First-principles data

Crystal  System  Method  Remark  Overall permeation barrier along the optimal minimum-energy path (MEP) through the glass, referenced to the isolated gas species [eV]  Migration energy Em (deepest site to the peak of the lowest-barrier path across the glass) [eV]
densified SiO2 glass  one Xe atom, diffusion bottleneck of a single cell, in an Si9O9 ring, centered 1.83 Å from the closest atom of the guest-free glass, closest contact d(Xe–O) = 2.68 Å  r2SCAN on r2SCAN+rVV10 geometries  not checked against measurements; the glass is a bond-switching model  5.97  4.36